Simulation summary

According to PBEsol, HfZrSn2S8 (space group I-4m2) has a conduction-band effective mass of 0.15 m₀.

According to PBEsol, a neutral missing cadmium atom in a sheet of CdMn₂Br₆ (cell size N_atoms = 36) has a theoretical maximum bandgap in the neighbourhood of the Fermi energy of 1.294 eV and a theoretical energy gap between occupied and unoccupied states of 0.000 eV.